{"compound": "Sn2CdS3", "space_group": "I4/mmm, no. 139", "method": "HISS", "remark": "doubtful", "theoretical bandgap energy [eV]": 0.2}
{"compound": "NbSe2 (niobium diselenide)", "space_group": "P6_3/mmc, no. 194", "system": "substitutional W impurity at the Nb site (site 1 of 2), 25% W", "method": "GFN1-xTB (tight binding)", "D(E) averaged from about 0.4 eV below to about 0.4 eV above E_F [states/eV per atom]": 0.854}
{"compound": "Au5Ag3In6Sn2", "space_group": "Pmm2, no. 25", "method": "DFT-LDA", "D(E) averaged from about 0.4 eV below to about 0.4 eV above E_F [states/eV per atom]": 0.326}
{"compound": "GeSbSe", "space_group": "C2/m", "system": "sheet, 1 layer", "method": "rev-vdW-DF2", "energy of cleavage [J m-2]": 0.4}